Computed values

crystal & symmetry & case & method & remark & result \\
\hline
trigonal WSiC2 & No. 156 & - & vdW-DF-C09 & - & N(E) within ~0.4 eV of EF 0.343 states/eV per atom \\
cubic Laves phase LaIr2 & - & Cu_{Ir} center, 6.25% Cu-doped & WC & doubtful: the average over energy may be far from the value at the Fermi level itself, and can even change the other way & N(E) within ~0.4 eV of EF 0.696 states/eV per atom \\
tetragonal NiIr intermetallic & No. 123 & - & r²SCAN & - & N(E) within ~0.4 eV of EF 1.203 states/eV per atom \\
tetragonal barium ruthenium nickel arsenide BaRuNiAs2 & No. 119 & V_{Ba}^0 center, 25-atom host supercell & rev-vdW-DF2 & - & N(E) within ~0.4 eV of EF 0.698 states/eV per atom \\
cubic vanadium platinum silicide VPtSi & No. 216 & - & rev-vdW-DF2 & - & N(E) within ~0.4 eV of EF 0.919 states/eV per atom; DOS spin polarization near EF 77.74 %; largest single-site spin moment (m_max) 1.002 Bohr magnetons \\
Zr2As3P & Pm & - & GGA-PBE & - & N(E) within ~0.4 eV of EF 0.195 states/eV per atom; G_VRH 74.52 GPa; modulus of elasticity (Hill average) 183.6 GPa \\
hexagonal tantalum molybdenum sulfide TaMoS4 & No. 187 & - & LDA & doubtful & N(E) within ~0.4 eV of EF 0.331 states/eV per atom \\
GdYSb2 & R-3m & - & GGA-PBE & - & N(E) within ~0.4 eV of EF 0.347 states/eV per atom; DOS spin polarization near EF -46.94 %; largest single-site spin moment (m_max) 6.958 Bohr magnetons \\
orthorhombic vanadium tungsten nitride VWN2 & No. 44 & - & optB88-vdW & - & N(E) within ~0.4 eV of EF 0.508 states/eV per atom \\
monoclinic NbWSe3Te & No. 6 & P_{Se} center (site 4 of 6), 16.7% P-doped & vdW-DF-C09 & - & N(E) within ~0.4 eV of EF 0.419 states/eV per atom \\
tetragonal TaMoGeSi3 & No. 99 & - & GGA-PBE & - & N(E) within ~0.4 eV of EF 0.248 states/eV per atom \\
orthorhombic HfTaZr2Nb4W4 & No. 25 & - & GGA-PBEsol & - & N(E) within ~0.4 eV of EF 0.730 states/eV per atom; mixing enthalpy with respect to Pmma HfZrNb2W2 and Pmma TaZrNb2W2 -2.631 meV atom⁻¹ \\
trigonal Nb2Mo2SSe7 & No. 156 & Sb_{Nb} center (next to 3 S and 3 Se), 16.7% Sb-doped & PBE+D3(BJ) & - & N(E) within ~0.4 eV of EF 0.332 states/eV per atom \\
PtPd5GeSi2 & P1 & neutral Si vacancy (next to 8 Pd and 1 Pt), 27-atom cell & r2SCAN+rVV10 & - & N(E) within ~0.4 eV of EF 0.334 states/eV per atom \\
tetragonal strontium palladium arsenide SrPd2As2 & No. 139 & Ag_{Pd} center, 25% Ag-doped & GGA-PBE & - & N(E) within ~0.4 eV of EF 0.373 states/eV per atom \\
B1 ZrN & - & - & GGA-PBE & - & N(E) within ~0.4 eV of EF 0.328 states/eV per atom \\
orthorhombic scandium tantalum boride ScTaB4 & No. 47 & P_{B} center (site 1 of 2), 6.25% P-doped & GGA-PBEsol & - & N(E) within ~0.4 eV of EF 0.196 states/eV per atom \\
trigonal HfPtSe2Te2 & No. 156 & Sb_{Te} center (next to 3 Pt), sublattice concentration 1/8 & r2SCAN+D3(BJ) & - & N(E) within ~0.4 eV of EF 0.250 states/eV per atom \\
trigonal tungsten molybdenum nitride WMo3N4 & No. 164 & C_{N} center (next to 3 Mo and 3 W), sublattice concentration 1/16 & LDA & - & N(E) within ~0.4 eV of EF 0.379 states/eV per atom \\
tetragonal strontium ruthenium niobium oxide Sr2RuNbO6 & No. 87 & V_{O}^0 center (6-fold site), 30-atom host supercell & GGA-PBEsol & - & N(E) within ~0.4 eV of EF 0.318 states/eV per atom; DOS spin polarization near EF -56.14 %; net μ_spin per cell 2.969 Bohr magnetons; largest single-site spin moment (m_max) 1.088 Bohr magnetons \\
tetragonal copper oxide CuO & No. 131 & - & SCAN & - & N(E) within ~0.4 eV of EF 0.558 states/eV per atom \\
rhombohedral Si3C & No. 166 & S_{C} center, sublattice concentration 1/8 & GGA-PBEsol & - & N(E) within ~0.4 eV of EF 0.139 states/eV per atom \\
orthorhombic TiTa2Al9 intermetallic & No. 69 & - & r²SCAN & - & N(E) within ~0.4 eV of EF 0.252 states/eV per atom \\
TaWTe4 & P-6m2 & - & LDA & - & N(E) within ~0.4 eV of EF 0.445 states/eV per atom \\
Si7C & P-43m & - & PBE+D2 & - & N(E) within ~0.4 eV of EF 0.081 states/eV per atom \\
MgCu2ZrC2 & P4/mmm & N substituting for C, 25% N & optB88-vdW & - & N(E) within ~0.4 eV of EF 0.421 states/eV per atom \\
Ti4GeSi7 & C2 & - & WC & - & N(E) within ~0.4 eV of EF 0.362 states/eV per atom \\
Hf2ZrTaO8 & Amm2 & neutral Ta interstitial, 24-atom cell & r²SCAN & doubtful & N(E) within ~0.4 eV of EF 0.263 states/eV per atom \\
trigonal tantalum niobium tungsten carbide TaNbW2C4 & No. 156 & Bi_{Nb} center, sublattice concentration 1/4 & GGA-PBEsol & - & N(E) within ~0.4 eV of EF 0.362 states/eV per atom \\
Fe3CoB2 & Fmm2 & Mn substituting for Fe (next to 4 B, 3 Co and 8 Fe), under +1.6% of biaxial strain in the (010) plane ({110} on the underlying tetragonal axes), 16.7% Mn & LDA & - & N(E) within ~0.4 eV of EF 0.943 states/eV per atom; DOS spin polarization near EF 3.08 %; net μ_spin per cell 10.24 Bohr magnetons; largest single-site spin moment (m_max) 1.625 Bohr magnetons \\
titanium nitride TiN & - & V_{N}^0 center, 32-atom host supercell & GGA-PBEsol & doubtful: the k-mesh, or the interpolation on it, may be too coarse & N(E) within ~0.4 eV of EF 0.407 states/eV per atom \\
cubic cobalt nickel silicide Co3NiSi8 & No. 221 & - & GGA-PBE & - & N(E) within ~0.4 eV of EF 0.249 states/eV per atom \\